Simulation summary

formula; symmetry; case; functional; remark; minimum Xe ion energy to give the threshold recoil (for any lasting damage) [eV]; minimum electron energy to give the threshold recoil (for any lasting damage) [keV]
aluminum nitride; P63mc, No. 186; aluminum recoil atom, wurtzite (B4), 4-fold coordinated by N, 192-atom box at 0 K, initial momentum about 3° from antiparallel to one atom-to-neighbor bond vector, 67° from the bond vector toward a neighbor, polar angle 72° from the c axis, with the Al atom 4.2 Å ahead lying 1.3 Å off the recoil axis; r²SCAN molecular dynamics; "not checked against measurements; from the kinematics of one head-on collision with a free atom"; 50.2; 275
silicon; Fd-3m, No. 227; silicon recoil atom, 4 Si nearest neighbours, 144-atom supercell at 0 K, initial velocity ~3° from [221] and 19° from the vector to one of those neighbours, aimed to miss the Si atom 2.2 Å ahead by 0.8 Å; r²SCAN molecular dynamics; "not checked against measurements; may be too low, as the damage wasn't relaxed; from the kinematics of one head-on collision with a free atom"; 25.8; 165